Computed values

r2SCAN on r2SCAN+rVV10 geometries run on bare AlN(10-10), surface Al atom (bonded to 3 N, and to F of the adsorbate; 0.1 Å below the adsorbate-free surface's top heavy atom) beside intact adsorbed hexafluorobutadiene, coverage 1.08 per nm² (remark: at best metastable, as a reacted form is lower) finished: net Bader charge of the aluminum atom in the ground state = 2.41 e, Bader charge of Al with the core hole (hole charge included) = 2.71 e
r2SCAN on r2SCAN+rVV10 geometries run on Al2O3(0001) (α phase, clean surface), surface Al atom (bonded to 3 O, and to C of the adsorbate; 0.4 Å above the adsorbate-free surface's top heavy atom) beside intact adsorbed AlMeCl2, coverage 0.73 per nm² finished: net Bader charge of the aluminum atom in the ground state = 2.46 e, Bader charge of Al with the core hole (hole charge included) = 2.86 e